Within HSE06, rhombohedral Ba4Ta2WO12 [R3m, No. 160] is found to have a calculated direct gap Eg^dir of 4.35 eV, a calculated fundamental gap including spin–orbit effects of 4.26 eV and a calculated Eg^dir (with SOC) of 4.26 eV. NiTaO4 [I41md] was studied in HSE06, where its calculated direct gap Eg^dir equals 2.10 eV and its calculated fundamental gap including spin–orbit effects equals 2.07 eV.